Relaxed structures from a DFT study of Y on Al's site next to Zn on Al's site in Al2O3 (R-3c)

They can include metastable forms, forms that only their symmetry keeps from distorting, and reference structures, such as a clean host or a free molecule. Many lattices were held, and may come from another functional. Learned potentials proposed many of the starting structures, and made any amorphous part.

A supercell with the defect (74 Al, 114 O, 1 Y and 1 Zn atoms, net moment 1 μB), relaxed in HSE06:
190
Lattice="4.7596 10.9917 -4.3321 7.1393 -9.6178 -4.3321 -11.8989 -1.374 -4.3321" pbc="T T T"
Al 0.007 0.001 -11.084
Al 0.013 -2.752 -10.615
Al -2.368 1.368 -10.605
Al 2.384 1.37 -10.582
O -3.134 -5.407 -9.759
O -0.917 -4.129 -9.752
O -3.092 -2.899 -9.799
O 1.652 -2.85 -9.753
O -0.691 -1.271 -9.778
O 4.036 -1.254 -9.753
O -3.238 -0.051 -9.824
O 6.218 0.005 -9.76
O -0.71 1.272 -9.774
O -3.098 2.872 -9.761
O -3.108 5.387 -9.754
O 1.465 0.001 -9.747
O 4.036 1.265 -9.748
O 1.655 2.848 -9.739
O -0.924 4.114 -9.742
Al -2.309 -1.399 -8.963
Al -4.792 -5.527 -8.902
Al 0.005 -5.498 -8.895
Al 2.386 -1.368 -8.907
Al 7.135 -1.369 -8.912
Al 0.004 2.747 -8.904
Al 4.761 2.747 -8.899
Al -4.752 2.796 -8.926
Al -2.393 6.869 -8.904
Al -2.435 -4.214 -8.486
Al -4.767 -8.261 -8.425
Al 2.384 -4.115 -8.424
Al 0.006 0.016 -8.431
Al 4.767 0.005 -8.421
Al 9.51 0.006 -8.43
Al -2.381 4.136 -8.417
Al 2.383 4.107 -8.419
Al -4.76 8.258 -8.426
Y -4.699 -0.07 -8.074
O -1.501 -2.758 -7.769
O -1.66 -0.063 -7.673
O -3.834 -9.623 -7.586
O -6.414 -8.36 -7.589
O -1.659 -8.355 -7.568
O -4.04 -6.795 -7.575
O 0.724 -6.759 -7.59
O -6.226 -5.511 -7.585
O -1.466 -5.514 -7.59
O 3.297 -5.479 -7.565
O -4.034 -4.325 -7.58
O 0.731 -4.234 -7.574
O 5.49 -4.232 -7.58
O -6.382 -2.622 -7.591
O 3.108 -2.631 -7.586
O 7.862 -2.64 -7.597
O -3.58 -1.778 -7.601
O 0.93 -1.373 -7.585
O 5.675 -1.39 -7.602
O 10.444 -1.369 -7.598
O -6.702 -0.101 -7.553
O 3.114 -0.111 -7.582
O 7.858 -0.117 -7.596
O 0.738 1.491 -7.582
O 5.49 1.491 -7.582
O 10.266 1.486 -7.61
O 3.306 2.748 -7.58
O 8.066 2.74 -7.587
O -6.214 2.754 -7.583
O -1.417 2.786 -7.576
O 0.745 4.014 -7.572
O 5.48 4.021 -7.592
O -4.042 4.113 -7.598
O -6.417 5.617 -7.582
O -1.652 5.619 -7.576
O 3.112 5.602 -7.58
O -3.83 6.9 -7.581
O -6.406 8.132 -7.595
O -1.641 8.149 -7.599
O -4.032 9.732 -7.573
O -3.891 1.76 -7.548
O 0.92 6.844 -7.536
Al 9.511 -2.737 -6.777
Al -7.147 -6.879 -6.738
Al -2.386 -6.883 -6.729
Al 2.372 -6.857 -6.73
Al -4.735 -2.873 -6.689
Al 4.757 -2.753 -6.742
Al 0.077 -2.747 -6.679
Al -7.202 1.426 -6.712
Al -2.3 1.415 -6.728
Al 2.386 1.376 -6.739
Al 7.139 1.371 -6.699
Al -4.758 5.541 -6.741
Al -0.004 5.488 -6.726
Al 4.76 5.498 -6.739
Al -2.38 9.621 -6.738
Al 2.379 -9.607 -6.252
Al -4.762 -5.544 -6.251
Al -0.009 -5.501 -6.254
Al 4.753 -5.502 -6.253
Al -7.192 -1.367 -6.26
Al 2.388 -1.368 -6.261
Al 7.129 -1.385 -6.276
Al -9.552 2.745 -6.264
Al 0.022 2.766 -6.257
Al 4.771 2.757 -6.257
Al -2.374 6.879 -6.257
Al 7.144 6.873 -6.261
Al -4.721 2.816 -6.247
Al 2.372 6.869 -6.247
Zn -2.372 -1.367 -5.995
O -5.456 -1.441 -5.514
O 6.353 0.068 -5.469
O -5.69 1.385 -5.462
O 6.418 2.693 -5.45
O 4.029 -9.729 -5.428
O 1.644 -8.13 -5.414
O 6.404 -8.138 -5.425
O -0.922 -6.874 -5.416
O 3.83 -6.871 -5.412
O -3.11 -5.642 -5.406
O 1.644 -5.611 -5.416
O 6.399 -5.621 -5.413
O -5.522 -4.046 -5.418
O -0.732 -4.009 -5.423
O 4.039 -4.016 -5.412
O 1.505 -2.768 -5.412
O 6.217 -2.761 -5.417
O -8.066 -2.744 -5.415
O -10.254 -1.486 -5.406
O -0.58 -1.513 -5.394
O 4.025 -1.502 -5.421
O -7.897 0.121 -5.375
O 1.658 0.118 -5.42
O -3.208 0.268 -5.444
O -10.455 1.369 -5.414
O -0.914 1.379 -5.423
O 3.821 1.38 -5.427
O -7.89 2.648 -5.412
O 1.651 2.64 -5.41
O -3.086 2.712 -5.377
O -0.718 4.244 -5.408
O 4.029 4.239 -5.412
O -5.491 4.256 -5.406
O -3.302 5.523 -5.405
O 1.462 5.494 -5.4
O 6.208 5.517 -5.422
O -0.731 6.761 -5.417
O 4.027 6.762 -5.418
O 1.647 8.362 -5.422
O 6.412 8.354 -5.416
O 3.83 9.619 -5.429
O -3.377 -2.9 -5.339
Al 4.754 -8.246 -4.577
Al 2.395 -4.138 -4.57
Al -9.537 0.001 -4.559
Al -4.788 0.026 -4.556
Al 0.017 0.01 -4.567
Al 4.709 -0.013 -4.603
Al 2.377 4.123 -4.571
Al -2.37 4.159 -4.558
Al 4.756 8.251 -4.586
Al -2.374 -4.168 -4.548
Al 2.377 -6.882 -4.085
Al -4.741 -2.781 -4.064
Al 0.011 -2.748 -4.066
Al 4.765 -2.748 -4.091
Al -7.164 1.373 -4.085
Al -2.408 1.414 -4.094
Al 2.376 1.372 -4.087
Al 0.001 5.498 -4.092
Al 4.759 5.5 -4.093
O 3.103 -5.39 -3.251
O -1.654 -2.863 -3.252
O -4.032 -1.254 -3.275
O 3.238 -0.052 -3.266
O -6.221 0.004 -3.262
O -1.477 0 -3.287
O 0.72 1.261 -3.251
O 0.925 -4.121 -3.249
O 3.116 -2.869 -3.243
O 0.72 -1.264 -3.224
O -4.05 1.278 -3.234
O -1.653 2.867 -3.237
O 3.067 2.88 -3.241
O 0.907 4.125 -3.244
O 3.107 5.391 -3.246
Al -2.382 -1.371 -2.415
Al 2.361 -1.392 -2.403
Al -0.01 2.744 -2.406
Al -0.001 -0.002 -1.926
